With BEEF-vdW, we obtain for the neutral Ar interstitial in trigonal ZnNbF6 in P312, No. 149 (24-atom supercell) a density of states within about 0.4 eV of the Fermi energy of 0.632 states/eV per atom.

With v2-sregTM, we obtain for hexagonal Pt3In2 in P6_3/mmc, No. 194 (remark: doubtful) a density of states within about 0.4 eV of the Fermi energy of 0.224 states/eV per atom.